the study of adsorption in BEEF-vdW (on RPBE's structures) gives the (10-11) facet of intermetallic Zr2Mn3Ni in R-3m, rhombohedral a standard deviation of the hydrogen adsorption energy over the BEEF-vdW ensemble of 0.08 eV, a standard deviation of the nitrogen adsorption energy over the BEEF-vdW ensemble of 0.29 eV and a BEEF-vdW error estimate for the adsorption energy of hydrogen relative to that of nitrogen of 0.25 eV.
r2SCAN+rVV10 predicts that the (010) facet of Al3AsTe3 in Cm, monoclinic (atoms: as cut) has an ionization potential (semilocal DFT) of 4.49 eV and a χ (semilocal DFT) of 3.64 eV.
r²SCAN predicts that the carbon self-interstitial (C_i) in hafnium aluminum carbide (Hf2Al4C5) in R-3m, rhombohedral (remark: with the framework broken) has an Eb of one added C atom of -2.33 eV.
r²SCAN predicts that intermetallic PtCdAl2 in Cmcm, orthorhombic has a magnetic moment of 0.00 μB/atom.